formula	symmetry	system	method	nearest-neighbour distance d$_{NN}$ of Sb (neighbour: P), charge 0 [Å]	antimony displacement from the lattice site in the 0 charge state [Å]
ordered Ga$_{0.75}$Al$_{0.25}$P	P$\bar{4}$3m, #215	Sb incorporated on the Al sublattice (SbAl), an ordered alloy	DFT (r2SCAN)	2.60	0.23